DFT-HSE06 predicts that Mn₂SCl₂ in C2/m has a computed max. energy gap near E_F of 3.828 eV, a computed HOMO-LUMO gap of 3.828 eV and a maximum local spin moment of 4.541 μB. DFT-PBEsol predicts that HfZrRuCo intermetallic in F4̄3m (remark: without LO-TO splitting) has a maximum zone-center phonon frequency (no LO-TO splitting) of 206 cm^-1. DFT-r2SCAN gives the Ga_{Mn} (q = 0) defect in Mn₂ZnGa intermetallic in P4/mmm (32-atom host supercell) an avg. 1NN radial relaxation around the defect (+ outward, − inward) of 0.008 Å and a largest host-atom relaxation distance of 0.074 Å. DFT-r2SCAN predicts that the V_{Cu} (q = 0) defect in GdAgCu₄ intermetallic in F4̄3m (24-atom supercell, elemental reference states) has an energy of formation of 1.04 eV. DFT-HSE06 predicts that the Hg_{Zn} defect in cadmium zinc sulfide (Cd₃ZnS₄) in R3m (on 1 of 4 sublattice sites) has a computed max. energy gap near E_F of 2.066 eV and a computed HOMO-LUMO gap of 2.066 eV. DFT-HSE06 gives the V_{Ir} (q = 0) defect (site 1 of 3) in Hf₂Ir₅Pt intermetallic in Pbam (32-atom host supercell) a N(E) within ~0.4 eV of E_F of 0.428 states/eV per atom. PET-OMAD-S (machine-learned potential) predicts that cadmium magnesium zinc sulfide (Cd₂Mg₃ZnS₆) in Pm has a cell volume per atom of 22.7 Å3/atom. rev-vdW-DF2 gives the (1 1 0) facet of MgAg₂Cu intermetallic in Fm3̄m (11.1-Å-thick slab) a N(E) within ~0.2 eV of E_F of 0.325 states/eV per atom. WC predicts that Pt₄Se₃S in Pm3̄m (remark: doubtful: it includes the strain energy of another functional's geometry) has an enthalpy of mixing ΔH_mix from the Fm3̄m end members PtS and PtSe of 24.98 meV/atom. DFT-HSE06 gives Zn₃SiGe₂P₆ in C2 a computed E_gap of 1.13 eV. DFT (LDA) predicts that BaRh₂In intermetallic in R3̄m has a cell volume per atom of 24.4 Å3/atom. PET-OMat-S (machine-learned potential) predicts that the (001) surface of rock-salt CrN in Fm-3m (6.1 Å film) (remark: not the ground state) has a surface formation energy of 0.80 J/m^2. CHGNet 0.3.0 (machine-learned potential) predicts that MoW2Al3O12 in C2/m (remark: doubtful: the cell and its end members may not have kept one structure) has an enthalpy of mixing ΔH_mix from the Cmmm end members WAlO₄ and MoAlO₄ of -14.06 meV/atom. SG4 gives the Ga_{Ge} defect in Sr₂GeAsSb in P1̄ (on 1 of 6 sublattice sites) (remark: doubtful: it includes the strain energy of another functional's geometry) a substitution energy E_sub of -0.22 eV. HISS gives a 2D form of zirconium sulfide (ZrS₂) in R3̄m (5L) a computed E_gap of 2.26 eV. As measured, bulk ZrS2 (P-3m1) has a band gap of 1.7 eV. DFT (LDA) predicts that the MgCd₂S₂Se (1 0 0) surface in Imm2 (8.3-Å-thick slab) has a computed E_gap of 1.83 eV. DFT-r2SCAN gives the Hf₂Nb₂CN₂ (1 0 0) surface in Imm2 (8.8-Å-thick slab) a computed E_gap of 0.00 eV. DFT-PBEsol predicts that a slab cut parallel to the (001) plane of magnesium zirconium nitride (MgZrN₂) (t_film ≈ 11 Å, surface ∥ parent {11-20}_hex, Cu replacing the outermost Mg) has a N(E) within ~0.2 eV of E_F of 0.059 states/eV per atom. r²SCAN+D4+SOC predicts that the (1 0 0) facet of cesium rubidium bromide (CsRb₄Br₅) in Immm (9.8-Å-thick slab) (remark: doubtful: it includes the strain energy of another functional's geometry) has a surface formation energy of 0.24 J/m^2. PET-OMat-S (machine-learned potential) gives the Cu_{Ni} defect in yttrium rhodium nickel boride (YRh₂NiB) in P2/m (on 1 of 6 sublattice sites) a substitution energy E_sub of 0.49 eV. PET-OMat-S (machine-learned potential) gives Ta₂MoW₂CrN₆ in C2/m a G_VRH of 211.5 GPa, a Young's modulus E in the Hill approximation of 526.5 GPa, a highest zone-center phonon frequency of the computed cell of 616.9 cm^-1, an enthalpy of mixing ΔH_mix from the C2/m end members Ta₂Mo₃CrN₆ and Ta₂W₃CrN₆ of 6.415 meV/atom, a Poisson's ratio from the Hill-averaged bulk and shear moduli of 0.245 and a polycrystalline longitudinal sound velocity of 6.893 km s⁻¹. DFT-r2SCAN predicts that magnesium cadmium zinc selenide (MgCdZn₂Se₄) in I4̄2m has an a of 5.825 Å and a unit-cell edge length c of 11.81 Å. DFT-r2SCAN predicts that the (112̄0) facet of lanthanum iron silicide (LaFeSi₂) in R3̄m (3.9-Å-thick slab) has a WF of 3.58 eV. DFT-HSE06 predicts that Bi substituting for Te (next to 6 Li and 3 Na) in NaLiTe in P-62m (1 in 9) has a computed max. energy gap near E_F of 1.845 eV, a net magnetic moment of the simulation cell (spin only) of 1 μB and a maximum local spin moment of 0.305 μB. DFT-PBEsol gives Ni₃PdAu₃In₂ intermetallic in Cm a computed E_gap of 0.00 eV. DFT-HSE06 gives Sr substituting for La in LaPdSi in P213 (1 in 8) a substitution energy E_sub of 0.87 eV. DFT-r2SCAN predicts that the CsNaPH (112̄0) surface in P3m1 (15.2-Å-thick slab) has an electron affinity χ of 1.73 eV. DFT-r2SCAN predicts that the Sn_{Ga} defect in SrGaSiH in P3m1 (on 1 of 9 sublattice sites) has an a of 4.196 Å, a unit-cell edge length c of 4.996 Å and an atomic volume change ΔΩ/Ω_0 of 1.584 %. DFT-r2SCAN gives the (1 0 0) facet of magnesium cadmium zinc sulfide (Mg₂CdZn₂S₅) in I4̄m2 (7.8-Å-thick slab) a surface formation energy of 0.56 J/m^2. DFT-HSE06 gives cobalt nickel platinum selenide (CoNi₃Pt₄Se₁₆) in P1 a N(E) within ~0.4 eV of E_F of 0.168 states/eV per atom. DFT-HSE06 predicts that iridium silicide (Ir₂Si) in Fm3̄m has a N(E) within ~0.4 eV of E_F of 0.610 states/eV per atom. PBEsol+SOC gives the Ti_{Gd} defect in gadolinium tantalum oxide (GdTaO₄) in P2/c (on 1 of 4 sublattice sites) (remark: doubtful) a net magnetic moment of the simulation cell (spin only) of 21.86 μB, a maximum local spin moment of 6.740 μB and a largest orbital moment magnitude on any atom of 0.045 μB.